First-principles data

LiPd5 (C2/m)
functional: r2SCAN
computed energy gap: 0.00 eV

TiNb2O6 (Pmn2_1)
functional: r2SCAN
ΔHf: -2.97 eV atom⁻¹

Fe3GaSi2 (P6/mmm), j: 0.1, double counting: fixed, bands: r2scan, kelvin: 600
functional: r²SCAN+DMFT at 600 K with J = 0.1 eV and a fixed double counting
sensitivity of the electrical resistivity to a factor-of-ten decrease in the assumed scattering rate: 69 %

BiIn3Te2 (I4/mmm)
functional: r²SCAN+rVV10
phonon mean-free-path at a normalised accumulated thermal conductivity of 0.5 at 300 K (Peierls–Boltzmann equation, r²SCAN): 9.1 nm
proportion of heat-carrying phonon scattering due to four-phonon interactions in an r2SCAN BTE calculation at 300 K: 19.4 %

BaMg2Sb2 (P-3m1)
functional: r²SCAN+rVV10
mass density: 4.44 g/cm³
energy relative to competing phases: -112 meV per atom
atomisation energy per atom: 3.25 eV atom⁻¹
observed: density 4.47 g/cm³ (Al2CaSi2 type, X-ray density)

Cu2ZnIn2S5 (Cm)
functional: HSE06
maximum directional lattice thermal conductivity κ_lat at T = 300 K (BTE with HSE06 force constants): 8.27 W/(m·K)

Ba4Ta2O9 (P6_3/m), (0001) face
functional: r2SCAN
remark: may be polar
surface energy per unit area: 1.29 J/m2

HfTe5 (hafnium pentatelluride) (Cmcm)
functional: r2SCAN
mass density: 6.39 g/cm³
energy relative to competing phases: -22 meV per atom
atomisation energy per atom: 3.48 eV atom⁻¹
Fermi-level density of states: 0.03 per eV per atom
observed: density 6.806 g/cm³ (298 K, pycnometry)

Mg5VO6 (C2/m)
functional: r2SCAN
phonon mean-free-path at a normalised accumulated thermal conductivity of 0.5 at 300 K (Peierls–Boltzmann equation, r²SCAN): 62.4 nm
proportion of heat-carrying phonon scattering due to four-phonon interactions in an r2SCAN BTE calculation at 300 K: 6.2 %

La3YO6 (R-3), temperature: 300
functional: r2SCAN
phonon thermal conductivity κph in the direction where it is highest, from the Boltzmann equation with r2SCAN at 300 K: 7.58 W/(m·K)
isotopically pure average lattice thermal conductivity at 300 K (r2SCAN, BTE): 7.23 W/(m·K)
proportion of heat-carrying phonon scattering due to four-phonon interactions in an r2SCAN BTE calculation at 300 K: 2.8 %
phonon mean-free-path at a normalised accumulated thermal conductivity of 0.5 at 300 K (Peierls–Boltzmann equation, r²SCAN): 87.2 nm
lattice thermal conductivity κa at 300 K from r2SCAN BTE calculations: 7.58 W/(m·K)
lattice contribution to the thermal conductivity along b at 300 K (Boltzmann transport, r2SCAN meta-GGA): 7.58 W/(m·K)

SrSn4O9 (P321), (02-21) surface
functional: r2SCAN
surface energy per unit area: 0.91 J/m2

Mg2Pt2Ga (Immm), (001) face
functional: r2SCAN
surface energy per unit area: 0.95 J/m2